Calculated properties

ordered Sb₂Se₁.₅Te₁.₅ [C2/m, No. 12]
functional: GGA-PBEsol
bulk modulus: 34 GPa

KIn₂Ga [F4̄3m, No. 216]
functional: MACE-MPA-0 (machine-learned potential)
bulk modulus: 22 GPa

ordered Cd₀.₈Zn₀.₂Te [R3m, No. 160]
functional: PET-OMAD-S (machine-learned potential)
bulk modulus: 41 GPa

ordered AlP₀.₂₅As₀.₇₅ [I4̄2m, No. 121]
functional: MACE-MPA-0 (machine-learned potential)
bulk modulus: 89 GPa

CoNiZrTiO₆ [R3, No. 146]
functional: rigid-ion Morse (force field)
bulk modulus: 155 GPa

In₄GaPAs₄ [I4̄m2, No. 119]
functional: GGA-PBEsol
bulk modulus: 60 GPa

FePt₂Ni₃ [P4/mmm, No. 123]
functional: GGA-PBEsol
remark: doubtful
bulk modulus: 237 GPa

MgCdZn₃Se₅ [Imm2, No. 44]
functional: GGA-PBEsol
bulk modulus: 59 GPa

CsRb3Br2I2 [I4mm]
functional: PET-OMat-S (machine-learned potential)
bulk modulus: 12 GPa

Y2AlGaO6 [R3]
functional: GGA-PBEsol
bulk modulus: 151 GPa

ordered Ga₀.₈Al₀.₂P [R3m, No. 160]
functional: PET-OMat-S (machine-learned potential)
bulk modulus: 76 GPa

B2 ScRu [Pm-3m]
functional: r²SCAN
bulk modulus: 151 GPa

CsRbMnHgF₆ [F4̄3m, No. 216]
functional: PET-OMat-S (machine-learned potential)
remark: doubtful: the cell is unstable against strain in DFT
bulk modulus: 54 GPa

CuRu₃ [Pm3̄m, No. 221]
functional: GGA-PBEsol
bulk modulus: 283 GPa

Ni2AuSn [Fm-3m]
functional: GGA-PBEsol
bulk modulus: 173 GPa

RbZrFeAs₂ [I4̄m2, No. 119]
functional: MACE-MPA-0 (machine-learned potential)
remark: doubtful: it relaxed to a cell whose proportions differ from the given one's by over 8%
bulk modulus: 28 GPa

Ga4AlAs5 [I-4]
functional: GGA-PBEsol
bulk modulus: 71 GPa

Sc2TiSiO7 [Cm]
functional: GGA-PBEsol
bulk modulus: 146 GPa

GeSi₅ [C2/m, No. 12]
functional: GGA-PBE
bulk modulus: 84 GPa

Al₅In₃P₆As₂ [C2, No. 5]
functional: GGA-PBE
bulk modulus: 70 GPa

NiAg₂Al₃ [P4/mmm, No. 123]
functional: GGA-PBE
bulk modulus: 106 GPa

SnSi₂N₄ [P2₁/m, No. 11]
functional: GGA-PBEsol
bulk modulus: 194 GPa

SiCO₄ [C222₁, No. 20]
functional: GGA-PBE
bulk modulus: 54 GPa

zinc-blende GaP [F-43m]
functional: PET-OMAD-S (machine-learned potential)
bulk modulus: 78 GPa
measured: bulk modulus 88.7 GPa (zincblende)